1. (111) CsCl-type ZrZn surface: r2SCAN meta-GGA surface energy γ 1.94 J m⁻²
2. Bi4TeS2 in R-3m, (0001) surface: r2SCAN+D4 surface energy γ 0.18 J m⁻²